Computed values

At the GGA-PBEsol level, Sr3Rh7Cu2 (space group R-3m) (at 10 GPa) shows an average volume per atom of 16.3 Å³/atom.